Calculated properties

Within HSE06 hybrid DFT, monoclinic HfNbV$_2$O$_8$ (P2) (spins ferromagnetic) is found to have a magnetic moment per atom of 0.2 μ_B/atom.
Within PBE+U, hexagonal Ca$_4$Co$_3$F$_{14}$ (P$\bar{6}$2m) is found to have a magnetic moment per atom of 0.1 μ_B/atom.
Within DFT (PBE), monoclinic CoAu$_2$Cu (C2/m) is found to have a magnetic moment per atom of 0.4 μ_B/atom.
Within PBE+U, cubic K$_4$Mn$_3$ZnF$_{12}$ (Im$\bar{3}$m) is found to have a magnetic moment per atom of 0.2 μ_B/atom.
hexagonal Li$_5$Ag$_3$CrO$_6$ (P6$_3$cm) was studied in PBE+U, where its magnetic moment per atom equals 0.1 μ_B/atom.
When Fe4N (γ', Pm-3m) is measured, the saturation moment per atom is 1.8 μB (0 K). antiperovskite Fe$_4$N (spins alternating (111) planes) was studied in DFT (PBE), where its magnetic moment per atom equals 0.0 μ_B/atom.
trigonal Lu$_2$MnGeTe$_5$ (P3m1) (on the lattice of Sc2MnGeTe5) was studied in DFT-LDA, where its magnetic moment per atom equals 0.5 μ_B/atom.
Within r²SCAN+rVV10, MgRuO3 (C2/c) is found to have a magnetic moment per atom of 0.4 μ_B/atom.
tetragonal PtNi$_2$ (I4/mmm) was studied in r2SCAN meta-GGA, where its magnetic moment per atom equals 0.6 μ_B/atom.
monoclinic Ca$_2$Ti$_2$MnO$_8$ (C2/m) (-1% biaxial strain in the (001) plane) was studied in r²SCANh, where its magnetic moment per atom equals 0.2 μ_B/atom.
Within WC, cubic MnCoAgSn (F$\bar{4}$3m) (+1.6% uniaxial strain along [111]) is found to have a magnetic moment per atom of 1.0 μ_B/atom.
RbK2NiF6 (I4/m) was studied in PBE+U, where its magnetic moment per atom equals 0.3 μ_B/atom.
Within r2SCAN meta-GGA, hexagonal RbMnAs$_3$O$_9$ (P$\bar{6}$c2) is found to have a magnetic moment per atom of 0.0 μ_B/atom.
Within DFT (PBEsol), rhombohedral MgMn$_4$S$_6$ (R$\bar{3}$) (-2.4% biaxial strain in the (0001) plane) is found to have a magnetic moment per atom of 0.0 μ_B/atom.
Within DFT (PBE), tetragonal Cu$_2$MnPbTe$_4$ (I$\bar{4}$2m) (at 4 GPa) is found to have a magnetic moment per atom of 0.4 μ_B/atom.
Within PW91, orthorhombic MnCoNi$_2$ (Pmmm) (+1% uniaxial strain along [001]) is found to have a magnetic moment per atom of 0.0 μ_B/atom.
rhombohedral MnBi$_2$S$_4$ (R$\bar{3}$m) was studied in DFT-LDA, where its magnetic moment per atom equals 0.7 μ_B/atom.
Within r2SCAN meta-GGA, rhombohedral AgCo (R$\bar{3}$m) is found to have a magnetic moment per atom of 0.9 μ_B/atom.
MnNi2Al (Fm-3m) (+3% uniaxial strain along [001]) was studied in DFT (PBEsol), where its magnetic moment per atom equals 1.0 μ_B/atom.
Within DFT (PBE), rhombohedral La$_2$MnFeO$_6$ (R$\bar{3}$) is found to have a magnetic moment per atom of 0.7 μ_B/atom.
orthorhombic TlFeZrF$_7$ (Cmcm) was studied in r2SCAN meta-GGA, where its magnetic moment per atom equals 0.4 μ_B/atom.
Measurements on unstrained CoFe (ordered CsCl type, Pm-3m) find a saturation moment per atom of 2.5 μB (298 K, atomically ordered, approximate value). CoFe (Cmmm) (+4.5% uniaxial strain along [100]) was studied in WC, where its magnetic moment per atom equals 2.2 μ_B/atom.
EuSr2AlBi3 (Cmce) was studied in PBE+U, where its magnetic moment per atom equals 0.0 μ_B/atom.
orthorhombic HfVO$_4$ (Pmc2$_1$) was studied in DFT (PBEsol), where its magnetic moment per atom equals 0.2 μ_B/atom.
Within DFT-LDA, an atomically thin sheet of CeTe$_3$ (-1% biaxial strain in its plane) (remark: doubtful) is found to have a magnetic moment per atom of 0.2 μ_B/atom.
Within DFT-LDA, Sr2RuSnO6 (Fm-3m) is found to have a magnetic moment per atom of 0.2 μ_B/atom.
Within DFT (PBE), tetragonal CrTiHfN$_3$ (I4mm) (+2.25% shear strain between [110] and [001]) is found to have a magnetic moment per atom of 0.4 μ_B/atom.
orthorhombic MgCr$_2$Ni$_4$Ge$_6$ (Cmmm) was studied in DFT (PBE), where its magnetic moment per atom equals 0.0 μ_B/atom.
Within r2SCAN meta-GGA, rock-salt NiO (+2% biaxial strain in the (001) plane) (remark: not the ground state) is found to have a magnetic moment per atom of 1.0 μ_B/atom.
Within r2SCAN meta-GGA, orthorhombic Ag$_2$Co$_2$Si$_2$O$_7$ (Ama2) is found to have a magnetic moment per atom of 0.0 μ_B/atom.
orthorhombic MnNi (Amm2) (+1% uniaxial strain along [010]) was studied in DFT (PBEsol), where its magnetic moment per atom equals 0.0 μ_B/atom.
hexagonal Mn$_2$CuCoGe$_2$ (P$\bar{6}$m2) (+1.6% uniaxial strain along [1-100]) was studied in DFT (PBEsol), where its magnetic moment per atom equals 1.0 μ_B/atom.